DFT results

crystal & case & functional & remark & coverage-induced change in adsorption energy from the clean surface (positive if weaker) [eV] \\
\hline
MoO$_2$Cl$_2$ on the Si-terminated (112) surface of tetragonal MoSi$_2$ bearing 6.5 CH$_3$ species per nm² & 1.24 nm² cell & RPBE//rev-vdW-DF2 & the same calculation in rev-vdW-DF2 missed its lab check on clean surfaces; the surface itself rearranges; the layer rearranges into a higher form than its reference, and a lower one may exist; it may split as it lands; an adsorbed state may be short-lived; the layer has a lower arrangement that the search missed; may include a further rebuilding of the surface & 1.39 \\